DFT results

missing O atom with S added, near the boundary of amorphous HfO₂ on amorphous InGaZn₄O₇, 0.2 Å into the a-HfO₂ from interface 1 by hybrid DFT (HSE06) (remark: one site in one model; a metastable level; includes a wider rearrangement of the stack; this method missed its lab check) → transition level above valence band of amorphous InGaZn4O7 (+3/+2) 1.77 eV, transition level above valence band of amorphous InGaZn4O7 (+1/0) 1.43 eV
clean TiN(100), reaction Ta(NMe2)5 → Ta(NMe2)4* + NMe2* (Ta(NMe2)5 = pentakis(dimethylamido)tantalum), 10 Pa gas pressure, 1.16 nm² cell by transition-state theory on rev-vdW-DF2//r²SCAN+rVV10 (remark: this method missed its lab check on sticking probabilities; crowded by its periodic images; the product can fall back, so it assumes a further step that takes 1 s) → log10 of the net rate per site in s⁻¹, ignoring competing reactions (150 °C) -3.8, log10 of the net rate per site in s⁻¹, ignoring competing reactions (250 °C) -6.6, log10 of the net rate per site in s⁻¹, ignoring competing reactions (350 °C) -8.5, log10 of the net rate per site in s⁻¹, ignoring competing reactions (450 °C) -9.8
detachment of acac from BH₂ in BH₂OC(CH₃)(CHC(CH₃)(O))* on Ru(10-15), with both fragments remaining adsorbed, acac: acetylacetonate by harmonic transition-state theory on RPBE//rev-vdW-DF2 → log10 of the forward rate constant in s⁻¹ (200 °C) 8.5, log10 of the forward rate constant in s⁻¹ (300 °C) 9.5, log10 of the forward rate constant in s⁻¹ (400 °C) 10.1, log10 of the backward rate constant in s⁻¹ (300 °C, per site at unit coverages) 2.7, log10 of the reaction probability per collision from the gas (300 °C) -0.1
reaction CHOH* → CH* + OH* on Ni-terminated δ-Ni₂Si(100) (axes b < a < c) by RPBE//rev-vdW-DF2 → activation barrier from the adsorbed reactant 0.99 eV
monoclinic hafnium oxide, complex of a Si substitutional on Hf and a N interstitial defect, charge +3, C1 symmetry, local vibrational mode: the highest of 4 by DFT (r2SCAN) → share of the mode's kinetic energy (on the defect's N) 0.73, share of the mode's kinetic energy (on an O 1.36 Å from the defect's N) 0.13, share of the mode's kinetic energy (on an O 1.38 Å from the defect's N) 0.07, share of the mode's kinetic energy (on an O 1.44 Å from the defect's N) 0.04, share of the mode's kinetic energy (on the defect's Si) 0.03
α-quartz SiO2 (space group P3221), interstitial Pd by G0W0@r²SCAN + r²SCAN relaxation energies (remark: a lower state may be missing; less sure for a partly filled d or f shell; the host's gap may be too narrow; not converged with the cell's size; not checked against measurements) → transition level above valence band (+1/0) 5.59 eV, transition level above valence band (0/-1) 8.11 eV, transition level above valence band (-1/-2) 8.23 eV
amorphous indium zinc oxide with an atomic In:Zn ratio of 2:1, Zn atom (bonded to 4 O; 3.26 Å from the defect) at an O vacancy (charge +2; the missing O was bonded to 3 In; nearest metals In at 2.2 Å, In at 2.4 Å, In at 2.6 Å, In at 3.2 Å and Zn at 3.3 Å) by DFT (r2SCAN) (remark: such values missed their lab check; a learned potential made the glass) → quadrupole coupling C_Q of ⁶⁷Zn 10.0 MHz, field-gradient asymmetry η 0.27
Zr(NMe2)4 adsorbed on Ge(100)-(2×1), with one Cl on each dimer atom, coverage 0.78 per nm², reacted: ZrC8H24N4Cl (with Cl from the surface, on Ge) by r²SCAN+rVV10 (remark: not checked against measurements; other products may be lower) → reactive adsorption energy from the gas (negative if exothermic) -1.43 eV
gas-phase dissociative ionization e⁻ + AlH(NEt2) → Al(NEt2)⁺ + H + 2 e⁻ by r²SCAN-D4//ωB97X-D3(BJ) (remark: not checked against measurements) → thermochemical threshold energy at 0 K 9.34 eV
amorphous phase of In-Ga-Zn-O with 2:1:1 cation stoichiometry, Ga atom (with a share of the trapped electrons; neighbours O at 1.84, 1.89 and 1.95 Å; nearest metal Zn at 2.37 Å; 2.61 Å from the defect) at an O vacancy holding one H (charge -1; as H on metal; the missing O was bonded to 3 In and 1 Ga; nearest metals In at 1.8 Å, In at 2.4 Å, Ga at 2.6 Å, In at 3.5 Å and In at 3.6 Å) by HSE06 on r²SCAN geometries (remark: such values missed their lab check; a learned potential made the glass; it may ionize in a larger cell; metals trap two of the electrons, and in HSE06 such forms are almost never as stable as charge +1; includes a lasting rearrangement of the glass) → quadrupole coupling C_Q of ⁷¹Ga -23.9 MHz, field-gradient asymmetry η 0.42
polar orthorhombic (Pca21) ZrO2 with B on 6.25% of the cation sites and compensating vacancies on 1.56% of the O sites, stress-free, one quasi-random Zr30B2O63 cell, uniform polarization reversal with oxygen crossing the cation planes, through Pbcm by r²SCAN+rVV10 → mean travel of the anions relative to the cations 0.676 Å, effective charge of an anion over its travel -1.98 e
amorphous fluorinated silicon oxide (SiOF) with 7 at.% fluorine (simulation cell Si₃₆F₈O₆₈), one He atom, single-cell bottleneck in a ring containing 7 silicon and 7 oxygen atoms, center-to-nearest-atom distance 2.1 Å in the pristine glass, closest approach 2.37 Å between He and O by r²SCAN+rVV10 (remark: the glass is a bond-switching model) → length of the hop over the barrier 5.4 Å, largest net move of an atom of the glass in the hop over the barrier 0.1 Å, barrier of that single hop from its shallower side (at coarser settings) 0.15 eV, barrier of that single hop from its deeper side (at coarser settings) 0.22 eV
SeOF₃ + F⁺ + 2e⁻ channel in the electron ionization of gas-phase SeOF₄ by B2GP-PLYP-D3(BJ)//ωB97X-D3(BJ) (remark: not checked against measurements) → thermochemical threshold energy at 0 K 20.36 eV
Ni(acac)2 adsorbed on Al/Ni-terminated NiAl(110) precovered with 1.2 acac per nm², 1.64 nm² cell, acac: acetylacetonate by rev-vdW-DF2 → net Bader charge on the adsorbate -0.93 e, work function change on adsorption -0.32 eV, highest harmonic wavenumber of the adsorbate 3093 cm-1
gaseous PH2F by PBE0-D3(BJ) → dipole moment 1.32 D, HOMO energy -7.88 eV, calculated HOMO-LUMO gap 6.89 eV, zero-point energy 51.2 kJ/mol, standard entropy at 298 K 244 J/(mol K), harmonic wavenumber of the strongest infrared band 816 cm-1
Al_Zr–V_O pair at the 180° (100) DW in polar o-phase ZrO₂ (Pca2_1), with the tetragonal pattern reversed and the polar layers in register, charge +1, defect at (0, 0, 0) and (0.25, -0.25, 0.25) of the non-polar parent's cell, 3-fold O site, one defect per 51 Å² of wall, wall moving with oxygen crossing the cation plane by r²SCAN on r²SCAN+rVV10 geometries (remark: not checked against measurements; the defect changes its form as the wall passes; a layer can be half reversed, so the wall's places are only nominal; uncorrected for its images' field, which can attract the wall) → highest overall climb for the wall to pass the defect (easier direction) 1.115 eV, highest overall climb for the wall to pass the defect (harder direction) 1.337 eV